First-principles data

crystal & case & method & breaking C-H bond distance at the TS [angstrom] & ν‡ (magnitude of the imaginary frequency, fixed slab) [cm-1] & net atomic Bader charges summed over the adsorbate in the transition state [e] & change in forward activation energy on including zero-point energy [eV] \\
\hline
reaction MoH2(EtCp)2* → MoH2(cyclo[C(CH2CH2)CHCHCHCH])(EtCp)* + H* on Mo(110) precovered with 9.1 O per nm² & 1.75 nm² cell & rev-vdW-DF2 & 1.53 & 1032 & -1.15 & -0.09 \\
H loss from adsorbed cyclo[CCHCHCHCH] to give adsorbed cyclo[CCCHCHCH] and adsorbed H on Sc/Si-terminated ScSi(010) (axes ordered c < a < b) & - & rev-vdW-DF2 & 1.82 & 730 & -2.32 & -0.24 \\